DFT results

| compound | space group | system | method | remark | result |
|---|---|---|---|---|---|
| reaction SiH3CH2CHCH2* → CH2CHCH2* + SiH3* on Si-terminated IrSi(011) (axes b < a < c) | - | - | harmonic transition-state theory on r²SCAN+rVV10//rev-vdW-DF2 | the same calculation in rev-vdW-DF2 missed its lab check on barriers; it probably has a faster way to split | log10 of the backward rate constant in s⁻¹ (300 °C, per site at unit coverages) -12.1; log10 of the reaction probability per collision from the gas (300 °C) -3.7 |
| dititanium nitride | P42/mnm | cobalt impurity atoms dissolved, chemical-potential range limited by precipitation of the pure elements or by vacancies forming spontaneously, without other compounds as competing phases | DFT-r2SCAN | not checked against measurements | equilibrium activation energy of diffusion as an interstitial, from its most stable site (Ti-rich) 1.52 eV; equilibrium activation energy of diffusion as an interstitial, from its most stable site (N-rich) 3.03 eV |
| tungsten | Im-3m | Nb substituting for W at the unstable stacking fault for 1/2[1-11] slip on (110) | DFT-r2SCAN | not checked against measurements | segregation energy (on the site nearest the fault plane, negative if bound) -0.073 eV; change in the fault energy per 1% of sites (estimated for a dilute random solution) 0.4 mJ/m² |
| elementary step Rh(CH2CHCH2)2* + H* → Rh(CH2CHCH2)* + CH3CHCH2* on Al/Rh-terminated RhAl(110) | - | - | r²SCAN+rVV10//rev-vdW-DF2 | this method puts whole depositions too far uphill | reaction energy (each species adsorbed separately) 0.33 eV |
| S-covered NiAl(110) at a coverage of 13.0 S atoms/nm², starting from the clean surface | - | reaction H2S(g) → S(surface) + H2(g), 0.92 nm² slab cell | r²SCAN+rVV10 | this method missed its lab check; a rebuilt layer, which a real surface needn't reach | mean reaction energy (from zero up to this coverage) -1.16 eV |
| reaction Ru(acac)3(g) → Ru(s) + 27/4 C(s) + 3 CO2(g) + 21/4 CH4(g) | - | acac: acetylacetonate | optB88-vdW//rev-vdW-DF2 | this method missed its lab check, putting depositions too far uphill | electronic reaction energy -4.30 eV; reaction free energy with each gas at 1 bar (200 °C) -9.30 eV; reaction free energy with each gas at 1 bar (300 °C) -10.24 eV; reaction free energy with each gas at 1 bar (400 °C) -11.15 eV |
| the reaction Mo(PhEt)2(g) + 2 chd(g) → Mo(s) + 2 cyclo[C(CHCH2)CHCHCHCHCH](g) + 2 cyclo[CH2CH2CH2CH2CHCH](g) | - | PhEt: ethylbenzene, chd: 1,3-cyclohexadiene | RPBE//rev-vdW-DF2 | this method missed its lab check, putting depositions too far uphill | electronic reaction energy -1.65 eV; reaction free energy with each gas at 1 bar (200 °C) -2.56 eV; reaction free energy with each gas at 1 bar (300 °C) -2.75 eV; reaction free energy with each gas at 1 bar (400 °C) -2.94 eV |
| reaction Cu(O2CH)2(g) → Cu(O2CH)(g) + O2CH(g) | - | - | r²SCAN-D4//ωB97X-D3(BJ) | not checked against measurements | bond dissociation energy at 0 K 3.79 eV |
| ferroelectric LiNbO3 | R3c | interstitial Cu | DFT-HSE06 | a lower state may be missing; the guest may have taken a host atom's site; a further charge may be stable; this method missed its lab check | lowest stable charge 0.00 e |
| gas-phase reaction IrF3 → IrF2 + F | - | - | ωB97M(2)//PBE0-D3(BJ) | not checked against measurements | reaction enthalpy at 298 K 302.2 kJ/mol |
| near-interface oxygen vacancy in a-SiO2/a-InGaZnO4 | - | d_int = 3.3 Å (in a-InGaZnO4, from interface #1) | DFT-HSE06 | one site in one model; one charge is only metastable; the glass itself may hold the carrier; includes a wider rearrangement of the stack; this method missed its lab check | transition level above valence band of amorphous InGaZnO4 (+1/0) 2.67 eV |
| pristine Rh(111) | - | surface Rh atom (bonded to H and 9 Rh, and to Si of the adsorbate; 0.1 Å above the adsorbate-free surface's top heavy atom; one of 6 alike) beside reacted trisilylamine (split into H3NSi3 (on Rh) and 6 × H (on Rh)), adsorption density 1.01 nm⁻² | r²SCAN+rVV10 | other products may be lower | bond length Rh-H 1.78 Å; shortest bond length Rh-Rh 2.66 Å; longest bond length Rh-Rh 2.75 Å; bond length Rh-Si (to the adsorbate) 2.30 Å |
| interstitial F in amorphous Ga-Zn-O with an Ga/Zn atomic ratio of 1/1 | - | site occupied as fluoride at defect charge -1, F sitting 1.96 and 2.22 Å from two Zn cations and 1.98 Å from one Ga, electron chemical potential at the CBM, ½F2 reference state | HISS | a learned potential made the glass; not checked against measurements; one site in one model | formation energy (charge -1) -3.87 eV |
| the gas-phase dissociative ionization e⁻ + YCl2Br → YCl2 + Br⁺ + 2 e⁻ | - | - | CCSD(T)//ωB97X-D3(BJ) | not checked against measurements | thermochemical threshold energy at 0 K 16.31 eV |
| Cu2O | Pn-3m | Cl on O's site next to interstitial H, in its lowest form at each charge | DD-r²SCAN | not checked against measurements | relaxation volume (charge -1, Fermi level at the valence band top) -2.3 Å³; relaxation volume (charge -1, Fermi level at the conduction band bottom) -5.6 Å³ |
| gaseous Sn(iPr)(NMe2)2 | - | name: bis(dimethylamido)(isopropyl)tin | ωB97M-V//ωB97X-D3(BJ) | - | Sn 5p share of the orbital emptied by vertical ionization 33 %; N 2p share of the orbital emptied by vertical ionization 28 %; Sn 5s share of the orbital emptied by vertical ionization 15 %; C 2p share of the orbital emptied by vertical ionization 12 %; H 1s share of the orbital emptied by vertical ionization 7 %; root-mean-square radius of the orbital emptied by vertical ionization 2.2 Å |